{"compound": "HfO2", "space_group": "Pca21", "system": "Zr on Hf's site, charge -1, spin 1/2, about C1 symmetry", "method": "DD-PBE0 on HSE06 geometries", "remark": "the electron may be partly the host's own", "total spin-up minus spin-down population of the Hf atoms [electrons]": 0.22, "total spin-up minus spin-down population of the O atoms [electrons]": 0.32, "total spin-up minus spin-down population of the Zr atoms [electrons]": 0.46}
{"compound": "HfZrO4", "space_group": "Pc", "system": "W on Hf's site next to Y on Hf's site, polar orthorhombic phase, Hf and Zr in alternate (001) planes, charge 0, spin 1/2, about C1 symmetry", "method": "r²SCAN on HSE06 geometries", "total spin-up minus spin-down population of the Hf atoms [electrons]": 0.01, "total spin-up minus spin-down population of the O atoms [electrons]": 0.22, "total spin-up minus spin-down population of the W atoms [electrons]": 0.72, "total spin-up minus spin-down population of the Y atoms [electrons]": 0.00, "total spin-up minus spin-down population of the Zr atoms [electrons]": 0.04}